First-principles data

Compound & Space group & Case & Functional & Remark & Result \\
\hline
BaVNiAs$_{2}$ & I-4m2, no. 119 & zinc substituting for nickel (Zn$_{\mathrm{Ni}}$), substituted fraction x = 1/5 & BEEF-vdW & - & density of electronic states g(E) within roughly 0.4 eV on either side of the Fermi level 0.517 states/eV per atom; spin polarization around the Fermi energy 49.67 %; net spin magnetic moment per cell 6.9 μB; largest single-site spin moment (m$_{max}$) 1.497 μB \\
Sn4Ge5Si7 & P3m1 & C substituting for Si (site 5 of 7), 1 in 21 & PET-OMAD-S (machine-learned potential) & - & energy of substitution 2.49 eV \\
Pt$_{3}$Sn(0001) surface & P6$_{3}$/mmc, no. 194 & thickness t = 9.2 Å & HSE12s & - & vacuum work function 5.29 eV \\
La$_{2}$RuPd(110) surface & Fm-3m, no. 225 & thickness t = 5.0 Å & mBEEF & - & vacuum work function 2.61 eV \\
In$_{3}$Al$_{4}$As$_{4}$Sb$_{3}$ & Cm, no. 8 & neutral indium antisite on the antimony site (In$_{\mathrm{Sb}}$) (site 1 of 3), 42 atoms/cell & r2SCAN0 & doubtful: the moment doesn't fit the electron count, so bands are partly filled on this k-mesh & theoretical HOMO-LUMO gap 0.000 eV; net spin magnetic moment per cell 1 μB; largest single-site spin moment (m$_{max}$) 0.141 μB \\
Zr2WMoC4 & P2/m & neutral Zr-on-Mo antisite, 32-atom cell & DFT-HSE06 & - & density of electronic states g(E) within roughly 0.4 eV on either side of the Fermi level 0.246 states/eV per atom \\
TaRh$_{3}$(0001) surface & P6$_{3}$/mmc, no. 194 & thickness t = 8.8 Å & TM & - & density of electronic states g(E) within roughly 0.2 eV on either side of the Fermi level 1.217 states/eV per atom \\
MnPt$_{2}$Se$_{6}$ & C2/m, no. 12 & - & r2SCAN+rVV10 & - & mean interlayer d-spacing 5.855 Å \\
VSn & I4/mmm & (101) surface, 12.4 Å film & DFT-r2SCAN & - & specific surface energy 1.49 J m-2 \\
Ca4PdAu3Al4Ge4 & R3m & - & PET-MAD-S 1.6 (machine-learned potential) & - & Voigt–Reuss–Hill shear modulus 32.05 GPa; Young's modulus (Voigt–Reuss–Hill average) 82.93 GPa; C$_{11}$ 136.3 GPa; C$_{12}$ 70.43 GPa; C$_{13}$ 34.67 GPa; C$_{33}$ 84.05 GPa \\
Ti$_{3}$Ir & Fm-3m, no. 225 & neutral iridium vacancy defect (v$_{\mathrm{Ir}}$), 32-atom host supercell, Ir-rich regime & mBEEF & doubtful: it includes the strain energy of another functional's geometry & formation energy E$_{f}$ 5.42 eV \\
TaRhP(001) surface & Pnma, no. 62 & thickness t = 7.1 Å & DFT-HSE06 & - & density of electronic states g(E) within roughly 0.2 eV on either side of the Fermi level 0.415 states/eV per atom \\